Computed values

crystal & symmetry & case & method & remark & result \\
\hline
gas-phase ion-pair formation e⁻ + MnMe(CO) → Mn(CO)⁺ + CH3⁻ + e⁻ & - & - & CCSD(T)//ωB97X-D3(BJ) & not checked against measurements; spin-contaminated; a structure keeps a stray imaginary mode & thermochemical threshold E_th(0 K) 8.73 eV \\
the reaction SiH2I2* → SiH2I* + I* on Co/Si-terminated CoSi(100) & - & - & optB88-vdW//rev-vdW-DF2 & the same calculation in rev-vdW-DF2 missed its lab check; an adsorbate has partly split; it probably has a faster way to split & transition-state energy relative to the adsorbed reactant 0.09 eV \\
gaseous TaO2Cl⁻ & - & doublet, anion of: chlorodioxotantalum & ωB97X-D3(BJ) & - & harmonic frequency ω_1 (of 6 modes, lowest first) 94 1/cm; harmonic frequency ω_2 (of 6 modes, lowest first) 146 1/cm; harmonic frequency ω_3 (of 6 modes, lowest first) 276 1/cm; harmonic frequency ω_4 (of 6 modes, lowest first) 354 1/cm; harmonic frequency ω_5 (of 6 modes, lowest first) 889 1/cm; harmonic frequency ω_6 (of 6 modes, lowest first) 957 1/cm \\
Sc-doped monoclinic ZrO2 (P21/c) with Sc on 6.25% of cation sites and charge-compensating vacancies on 1.56% of O sites & - & clamped to the polar phase's (001) plane at +1% biaxial strain, in its own lowest orientation, one quasi-random Zr30Sc2O63 cell & r2SCAN & not checked against measurements & smallest pseudocubic lattice constant 5.121 Å; intermediate axis length of the pseudocubic unit cell 5.274 Å; longest pseudocubic lattice parameter 5.329 Å \\
pristine TiN(100) & - & surface Ti atom (bonded to 5 N, and to O of the adsorbate; 0.1 Å below the adsorbate-free surface's top heavy atom) beside intact adsorbed EtCOOH, coverage 0.86 per nm² & r²SCAN ΔSCF on r²SCAN+rVV10 geometries & its lab check passed, but had no case like this; at best metastable, as a reacted form is lower & Ti 2p3/2 chemical shift referenced to the substrate's own Ti 2p3/2 line 0.19 eV; initial-state part of BE(Ti 2p3/2) − BE(substrate Ti 2p3/2) 0.31 eV; Ti 2p3/2 XPS shift due to final-state effects, measured from the substrate's own peak -0.12 eV \\
ZrO2 (polar orthorhombic, Pca2_1) co-doped with La on 3.12% and Gd on 3.12% of cation sites, with charge-compensating vacancies on 1.56% of the O sublattice & - & stress-free, one quasi-random Zr30LaGdO63 cell & r²SCAN+rVV10 & - & mean static dielectric constant at fixed strain 25.6; static dielectric constant along the long a axis at fixed strain 22.0; static dielectric tensor component ε_22 at constant strain 26.5; clamped static relative permittivity along the polar axis c 28.3 \\
single Nb adatom on a MoS2 monolayer & - & - & PBEsol & the same calculation in r2SCAN+rVV10 missed its lab check on barriers & lowest hopping diffusion barrier 0.859 eV \\
charge-compensated Pb-doped tetragonal ZrO2 (P42/nmc) with Pb on 9.38% of cation sites and vacancies on 4.69% of O sites & - & stress-free, one quasi-random Zr29Pb3O61 cell & LDA & not checked against measurements; the tetragonal cell is distorted, and is tetragonal only on average & calculated electronic band gap (counting any defect levels) 3.03 eV \\
hexagonal SrHgPb & P6_3mc & r2SCAN structure & HSE06 & - & average Fermi velocity 6.32 ×10⁵ m/s \\
gas-phase reaction [Ta(OH)5]2 → 2 Ta(OH)5 & - & - & a collision-limit estimate on ωB97M(2)//PBE0-D3(BJ) & not checked against measurements & log₁₀ of the upper-bound high-pressure-limit rate coefficient in s⁻¹ at 200 °C 4.1; log₁₀ of the upper-bound high-pressure-limit rate coefficient in s⁻¹ at 300 °C 7.2; log₁₀ of the upper-bound high-pressure-limit rate coefficient in s⁻¹ at 400 °C 9.3 \\
an isolated pair of neutral Cd and La atoms & - & lowest electronic state found, spin-unrestricted & scalar-relativistic r²SCAN & spin-contaminated, so the true ground state's may differ & twice the total spin projection (2S_z) at 0.6 Å 1; twice the total spin projection (2S_z) at 1 Å 1 \\
free pair of neutral tellurium and barium atoms & - & lowest electronic state found, positive if the Ba end is positive & scalar-relativistic r²SCAN & - & dipole at 1.4 Å internuclear separation 3.15 D; dipole at 1.5 Å internuclear separation 0.93 D; dipole at 1.6 Å internuclear separation 1.26 D; dipole at 1.8 Å internuclear separation 0.50 D; dipole at 2 Å internuclear separation 3.53 D; dipole at 2.2 Å internuclear separation 5.91 D \\